At the DFT-r2SCAN level, CaHg2Zn2Se5 (I-4m2) shows a ΔHf of -0.8 eV/atom.

At the MACE-MPA-0 (machine-learned potential) level, In₂Al₄P₃As₃ (P3m1, trigonal) shows a wavenumber of the lowest-lying optical phonon at the Brillouin zone centre (negative if imaginary) of 33.76 cm-1.